r²SCAN gives a B(i) center in cubic ordered In0.25Al0.75P [P-43m] (an ordered alloy) a d_min(B–P), q = +3 of 2.08 Å, a d_min(B–P), q = +2 of 1.99 Å, a d_min(B–P), q = +1 of 1.89 Å, a d_min(B–P), q = 0 of 1.89 Å and a d_min(B–P), q = -1 of 1.94 Å.